Compound, System, Method, Remark, ⁸⁹Y isotropic hyperfine coupling constant [MHz], Axial component b of the ⁸⁹Y hyperfine tensor (where A∥ = a + 2b) [MHz]
cubic Y₂O₃, "F_O defect, charge 0, spin 1/2, about C1 symmetry, nucleus: Y with 6 O at 2.24 to 2.37 Å, 3.72 Å from the atom with the most spin", DFT-HSE06, "hardly checked against measurements for such a metal; this charge is never the stable one; the orbital term is left out, and may be large; the isotropic part lacks core polarization", -21.1, -2.69